DFT results

According to HISS, cubic HgSr (#221) has a theoretical energy band gap of 0.00 eV. According to HSE06+D3(BJ), In3GaSe4 (R3m) (+1.6% uniaxial strain along [11-20]) has a theoretical energy band gap of 0.98 eV. According to AM05, rhombohedral Al3In2N5 (#166) (ε = +2% along [11-20], all other strain components zero) has a theoretical energy band gap of 1.98 eV. According to DFT (LDA), HfGeO4 (I41/amd) has a theoretical energy band gap of 4.36 eV.